## Ti6W3Ni2Pd (Immm)
DFT (PBEsol) results
enthalpy of formation: -0.23 eV per atom